Calculated properties

[PET-OMAD-S (machine-learned potential)] rhodium silver antimonide Rh3Ag2Sb (No. 164), +2.4% biaxial strain parallel to (0001), zero out-of-plane strain: energy relative to the unstrained cell = 21.20 meV/atom, mean in-plane stress, positive in tension = 8.601 GPa
[PET-OMAD-S (machine-learned potential)] Pb3Sn2SeTe4 (I4mm), -1.2% uniaxial strain along [100]: energy relative to the unstrained cell = 0.447 meV/atom, uniaxial stress, positive in tension = -0.383 GPa
[DFT-r2SCAN] cadmium hafnium nitride CdHfN2 (No. 166), +1.6% biaxial strain parallel to (0001), zero out-of-plane strain: energy relative to the unstrained cell = 10.21 meV/atom, mean in-plane stress, positive in tension = 7.789 GPa
[rSCAN] rock-salt CsF (Fm-3m), -0.8% uniaxial strain along [001]: energy relative to the unstrained cell = 1.567 meV/atom, uniaxial stress, positive in tension = -0.398 GPa
[DFT-r2SCAN] strontium aluminum carbide SrAl2C2 (No. 164), +1% biaxial strain parallel to (0001), zero out-of-plane strain: energy relative to the unstrained cell = 2.693 meV/atom, mean in-plane stress, positive in tension = 3.054 GPa
[DFT-r2SCAN] 10H-CSi (No. 156), -1% strain applied along the [0001] axis: energy relative to the unstrained cell = 1.851 meV/atom, uniaxial stress, positive in tension = -5.771 GPa
[r²SCAN+rVV10] PtS3Se3Sn2 (No. 156), -2.4% strain applied along the [0001] axis: energy relative to the unstrained cell = 1.102 meV/atom, uniaxial stress, positive in tension = -0.657 GPa
[PET-OMat-S (machine-learned potential)] Ag2B2SeTe3 (C2), +1.5% biaxial strain in the (001) plane: energy relative to the unstrained cell = 2.423 meV/atom, mean in-plane stress, positive in tension = 1.037 GPa
[DFT-PBEsol] CaNa2SSnTe3 (No. 8), ε_biax = +2% in the (100) plane: energy relative to the unstrained cell = 1.932 meV/atom, mean in-plane stress, positive in tension = 0.432 GPa
[DFT-PBEsol] BN (F-43m), +1.5% shear strain between [110] and [001]: energy relative to the unstrained cell = 1.875 meV/atom, shear stress = 6.834 GPa
[r²SCAN+D3(BJ)] zincblende CdS, +2% strain applied along the [001] axis: energy relative to the unstrained cell = 0.746 meV/atom, uniaxial stress, positive in tension = 0.540 GPa
[PET-OMat-S (machine-learned potential)] rhombohedral BaO3Ti (No. 160), +0.5% strain applied along the [11-20] axis: energy relative to the unstrained cell = 0.064 meV/atom, uniaxial stress, positive in tension = 0.196 GPa
[MACE-MPA-0 (machine-learned potential)] MgYAuGa (F-43m), +1% uniaxial strain along [110]: energy relative to the unstrained cell = 0.492 meV/atom, uniaxial stress, positive in tension = 0.760 GPa
[PET-OMat-S (machine-learned potential)] cobalt indium silicide CoInSi (No. 11), ε_biax = +1% in the (010) plane: energy relative to the unstrained cell = 2.094 meV/atom, mean in-plane stress, positive in tension = 2.008 GPa
[DFT-r2SCAN] barium magnesium phosphide BaMg5P4 (No. 164), uniaxially strained by +2.25% along [1-100], zero transverse strain: energy relative to the unstrained cell = 3.508 meV/atom, uniaxial stress, positive in tension = 2.203 GPa
[DFT-HSE06] Al3Ga3P2Sb4 (No. 156), uniaxially strained by +1.5% along [11-20], zero transverse strain (remark: doubtful: the k-mesh, or the interpolation on it, may be too coarse): energy relative to the unstrained cell = 2.344 meV/atom, uniaxial stress, positive in tension = 1.838 GPa